Computed values

| crystal | symmetry | method | remark | result |
|---|---|---|---|---|
| CaLa2ZrO6 | R3 | GGA-PBEsol | - | hole eff. mass (directional harmonic avg.) 2.242 m0; VRH shear modulus G 55.32 GPa; isotropic Young's modulus in the Voigt–Reuss–Hill (VRH) scheme 142.6 GPa; elastic stiffness c11 236.0 GPa; elastic stiffness c12 118.2 GPa |
| SrMo2O4 | I4_1/amd | r2SCAN meta-GGA | - | hole eff. mass (directional harmonic avg.) 1.164 m0; max. atomic spin moment m_s 1.743 Bohr magnetons |
| CdYAsSe | R3m | LMBJ | - | hole eff. mass (directional harmonic avg.) 1.721 m0 |
| ordered In0.2Ga0.4Al0.4Sb | Imm2 | DFT-LDA | - | hole eff. mass (directional harmonic avg.) 0.092 m0 |
| CsRbTeF6 | P3 | GGA-PBEsol | doubtful | hole eff. mass (directional harmonic avg.) 6.295 m0 |
| AgCuMgSiSe4 | I-4 | r2SCAN+D3(BJ)-ATM | - | hole eff. mass (directional harmonic avg.) 0.430 m0 |
| Na2YSbSe4 | P2/m | DFT-LDA | - | hole eff. mass (directional harmonic avg.) 0.390 m0 |
| LaLu3Te4F4 | Imm2 | r2SCAN meta-GGA | - | hole eff. mass (directional harmonic avg.) 0.438 m0 |